{"compound": "Nb8W", "space_group": "I4/mmm", "method": "PET-OMAD-S (machine-learned potential)", "remark": "without LO-TO splitting", "highest zone-center phonon [cm-1]": 189}
{"compound": "Co2Pt4CuAl", "space_group": "Cm", "method": "PET-OMat-S (machine-learned potential)", "remark": "without LO-TO splitting", "highest zone-center phonon [cm-1]": 331}
{"compound": "Pb4SnSSe4", "space_group": "C2/m", "method": "MACE-MPA-0 (machine-learned potential)", "remark": "without LO-TO splitting", "highest zone-center phonon [cm-1]": 177}
{"compound": "SnGeSeTe", "space_group": "R3m", "method": "PBEsol", "remark": "without LO-TO splitting", "highest zone-center phonon [cm-1]": 165}
{"compound": "Rb2AcOsO6", "space_group": "Fm-3m", "method": "SevenNet-l3i5 (machine-learned potential)", "remark": "without LO-TO splitting", "highest zone-center phonon [cm-1]": 741}
{"compound": "CaCuBi", "space_group": "P4/nmm", "method": "r2SCAN", "remark": "without LO-TO splitting", "highest zone-center phonon [cm-1]": 174}
{"compound": "Pt2Ag5", "space_group": "C2/m", "method": "EAM (force field)", "remark": "without LO-TO splitting", "highest zone-center phonon [cm-1]": 185}
{"compound": "Li2MgTiO4", "space_group": "I-4m2", "method": "rigid-ion Morse (force field)", "remark": "without LO-TO splitting", "highest zone-center phonon [cm-1]": 706}
{"compound": "FeBi2HfO6", "space_group": "P21/c", "method": "PET-OMat-S (machine-learned potential)", "remark": "without LO-TO splitting", "highest zone-center phonon [cm-1]": 623}
{"compound": "YRuSi", "space_group": "P4/nmm", "method": "PET-OMAD-S (machine-learned potential)", "remark": "without LO-TO splitting", "highest zone-center phonon [cm-1]": 354}
{"compound": "TiCu2Al", "space_group": "P63/mmc", "method": "PET-OMAD-S (machine-learned potential)", "remark": "without LO-TO splitting", "highest zone-center phonon [cm-1]": 350}
{"compound": "CoPt3Cu2", "space_group": "Pmm2", "method": "PBEsol", "remark": "without LO-TO splitting", "highest zone-center phonon [cm-1]": 251}
{"compound": "HfZr4CN4", "space_group": "Imm2", "method": "PET-OMAD-S (machine-learned potential)", "remark": "without LO-TO splitting", "highest zone-center phonon [cm-1]": 595}
{"compound": "CaZr4Zn5", "space_group": "P4/mmm", "method": "PET-OMAD-S (machine-learned potential)", "remark": "without LO-TO splitting", "highest zone-center phonon [cm-1]": 201}
{"compound": "CsZnAs", "space_group": "P-6m2", "method": "PET-OMat-S (machine-learned potential)", "remark": "without LO-TO splitting", "highest zone-center phonon [cm-1]": 211}
{"compound": "Sr2Au3Al6", "space_group": "P-62m", "method": "PET-OMAD-S (machine-learned potential)", "remark": "without LO-TO splitting", "highest zone-center phonon [cm-1]": 361}
{"compound": "MoCo2", "space_group": "P63/mmc", "method": "PBEsol", "remark": "without LO-TO splitting", "highest zone-center phonon [cm-1]": 422}
{"compound": "Mg8AuAl2", "space_group": "Immm", "method": "PBEsol", "remark": "without LO-TO splitting", "highest zone-center phonon [cm-1]": 300}
{"compound": "Ti2MoCu", "space_group": "Fm-3m", "method": "PET-OMAD-S (machine-learned potential)", "remark": "without LO-TO splitting", "highest zone-center phonon [cm-1]": 259}
{"compound": "SrMgTiPt2", "space_group": "I-4m2", "method": "SevenNet-l3i5 (machine-learned potential)", "remark": "without LO-TO splitting", "highest zone-center phonon [cm-1]": 282}
{"compound": "V3Zn3Al", "space_group": "P63/m", "method": "PET-OMAD-S (machine-learned potential)", "remark": "without LO-TO splitting", "highest zone-center phonon [cm-1]": 389}
{"compound": "Ti3VC2N2", "space_group": "Cm", "method": "PBEsol", "remark": "without LO-TO splitting", "highest zone-center phonon [cm-1]": 713}
{"compound": "YAu2In", "space_group": "P63/mmc", "method": "MACE-MPA-0 (machine-learned potential)", "remark": "without LO-TO splitting", "highest zone-center phonon [cm-1]": 135}
{"compound": "Ba2Au", "space_group": "Fd-3m", "method": "SevenNet-0 (machine-learned potential)", "remark": "without LO-TO splitting", "highest zone-center phonon [cm-1]": 92}